Computed values

Within r2SCAN meta-GGA, the (0001) surface of hexagonal B1 Hf9 W4 (P63/mmc, #194) is found to have a work function of 3.5 eV.

Within r2SCAN meta-GGA, the (121) surface of tetragonal Mo1 W4 (I4/m, #87) is found to have a work function of 4.8 eV.

The (001) surface of orthorhombic Fe2 Ge3 Mn1 (Cmmm, #65) was studied in r2SCAN meta-GGA, where its work function equals 5.0 eV.

Within r2SCAN meta-GGA, the (20-1) surface of monoclinic Na1 Pd1 Sr2 (C2/m, #12) is found to have a work function of 2.6 eV.

The (110) surface of Ba3Cu4Sb4 (Immm) was studied in r2SCAN meta-GGA, where its work function equals 3.4 eV.

The (21-30) surface of CaCu5-type SrCu5 was studied in r2SCAN meta-GGA, where its work function equals 3.2 eV.

The (11-22) surface of hexagonal P1 Sb3 Zr5 (P63/mcm, #193) was studied in r2SCAN meta-GGA, where its work function equals 3.9 eV.

Within r2SCAN meta-GGA, the (151) surface of Sc2Ir3Al (Cmmm) is found to have a work function of 4.0 eV.

Within r2SCAN+rVV10, the (001) surface of monoclinic Hf1 O1 Zr4 (C2/c, #15) is found to have a work function of 3.4 eV.

Within r2SCAN meta-GGA, the (114) surface of tetragonal Hf1 Rh2 Ti1 (P4/mmm, #123) is found to have a work function of 3.7 eV.

Within GGA-PBEsol, the (110) surface of tetragonal Pd2 Ti1 (I4/mmm, #139) is found to have a work function of 4.5 eV.

The (101) surface of monoclinic Rh2 Sc3 Y2 (C2/m, #12) was studied in GGA-PBEsol, where its work function equals 3.4 eV.

Within GGA-PBEsol, the (112) surface of orthorhombic Fe1 Ge1 Ta1 (Pnma, #62) (no spin) is found to have a work function of 4.7 eV.

Within r2SCAN meta-GGA, the (310) surface of Ta4NiAl (P4/mcc) (no spin) is found to have a work function of 4.2 eV.

The (001) surface of orthorhombic Ir2 Ti1 V1 (Cmcm, #63) was studied in r2SCAN meta-GGA, where its work function equals 4.6 eV.

Within r2SCAN meta-GGA, the (112) surface of tetragonal Bi2 La1 Li1 (P4/nmm, #129) is found to have a work function of 4.0 eV.